First-principles data

initially bare anatase TiO2(101), after replacing 1.7 O per nm² by S, 1.16 nm² cell / r2SCAN+rVV10 / number of broken back bonds in the cell 0.0
gas-phase reaction BMe2(OSiMe3) → BMe2 + OSiMe3 / a collision-limit estimate on ωB97M-V//PBE0-D3(BJ) (remark: not checked against measurements) / log10 of an upper bound on the high-pressure rate constant in s⁻¹ (200 °C) -49.5 / log10 of an upper bound on the high-pressure rate constant in s⁻¹ (300 °C) -37.3 / log10 of an upper bound on the high-pressure rate constant in s⁻¹ (400 °C) -28.8